Simulation summary

Q: What does HSE06 on r²SCAN geometries give for an O atom (neighbours In at 2.05 Å (which has 4 O), In at 2.21 Å (5 O), In at 2.22 Å (5 O); 3.24 Å from the defect) at an O vacancy (charge +1; the missing O was bonded to 1 In, 1 Ga and 1 Zn; nearest metals Ga at 1.9 Å, In at 2.1 Å, Zn at 2.7 Å, Zn at 2.8 Å and Zn at 3.4 Å) in amorphous InGaZnO4 of low density (5.53 g/cm³) (remark: a learned potential made the glass; it may ionize in a larger cell; this form is never the stable one in HSE06)?
A: The s-projected atomic spin population (PAW sphere) is 0.005 electrons and the l = 1 projected spin population in the atom's PAW augmentation sphere is 0.053 electrons.

Task: estimate the r2SCAN meta-GGA result for an In atom (neighbours O at 2.04, 2.11, 2.14, 2.20 and 2.25 Å; nearest metal Zn at 3.06 Å; 4.73 Å from the defect) at an O vacancy (charge +1; the missing O was bonded to 1 In, 1 Ga and 2 Zn; nearest metals Zn at 1.9 Å, Zn at 1.9 Å, Ga at 2.0 Å, In at 2.4 Å and In at 3.3 Å) in amorphous In-Ga-Zn-O (In:Ga:Zn = 2:3:1) (remark: a learned potential made the glass; the structure isn't a minimum in HSE06; this form is never the stable one in HSE06).
Answer: s-projected atomic spin population (PAW sphere) 0.002 electrons, l = 1 projected spin population in the atom's PAW augmentation sphere 0.000 electrons and d-projected spin population within the atomic PAW sphere 0.000 electrons

Task: estimate the LAK on r²SCAN geometries result for an O atom (neighbours Ga at 1.85 Å (which has 4 O), Ga at 1.86 Å (4 O), Ga at 1.91 Å (3 O); 2.91 Å from the defect) at an O vacancy holding one H (charge 0; as H on metal; the missing O was bonded to 3 Ga; nearest metals Ga at 1.8 Å, Ga at 2.0 Å, Ga at 2.2 Å, Ga at 3.2 Å and Ga at 3.3 Å) in am-Ga₂O₃ (remark: a learned potential made the glass; this form is never the stable one in HSE06).
Answer: s-projected atomic spin population (PAW sphere) 0.010 electrons and l = 1 projected spin population in the atom's PAW augmentation sphere 0.041 electrons

Task: estimate the r2SCAN meta-GGA result for a Ga atom (neighbours O at 1.85, 1.87, 1.96 and 2.24 Å; nearest metal Ga at 2.89 Å; 1.81 Å from the defect) with the most spin in its sphere at an O vacancy (charge +1; the missing O was bonded to 2 Ga and 1 Zn; nearest metals Ga at 1.8 Å, Ga at 1.9 Å, Zn at 2.6 Å, Ga at 3.5 Å and Ga at 3.8 Å) in amorphous Ga-Zn oxide (Ga:Zn = 1:1) (remark: a learned potential made the glass; this form is never the stable one in HSE06).
Answer: s-projected atomic spin population (PAW sphere) 0.066 electrons, l = 1 projected spin population in the atom's PAW augmentation sphere 0.082 electrons and d-projected spin population within the atomic PAW sphere 0.008 electrons